B2 nickel beryllide; r2SCAN + spin-orbit coupling (remark: not checked against measurements; the lattice has imaginary phonons at 295 K in one or more functionals); ρλ at constant λ 7.65 ×10⁻¹⁶ Ω m²
beta-NbPd₃, r²SCAN geometry, c < a < b setting; PBEsol; ρ₀λ product along a (constant mean free path approximation) 9.79 ×10⁻¹⁶ Ω m²; ρ₀λ product along b (constant mean free path approximation) 59.1 ×10⁻¹⁶ Ω m²; product of bulk resistivity and electron mean free path for current along c, with constant mean free path 33.7 ×10⁻¹⁶ Ω m²; constant-mean-free-path ρλ (harmonic mean over the three principal axes) 20.2 ×10⁻¹⁶ Ω m²